| compound | theory | remark | log10 of the forward rate coefficient in s⁻¹ at 200 °C | log10 of the forward rate coefficient in s⁻¹ at 300 °C | log10 of the forward rate coefficient in s⁻¹ at 400 °C | log10 of the reverse rate constant in s⁻¹ at 300 °C, per site at unit coverages |
|---|---|---|---|---|---|---|
| the reaction COOH* → CO2* + H* on Si-terminated HfSi(210) (axes b < c < a) | harmonic transition-state theory on optB88-vdW//rev-vdW-DF2 | the same calculation in rev-vdW-DF2 missed its lab check on barriers | 8.8 | 9.5 | 10.1 | 1.9 |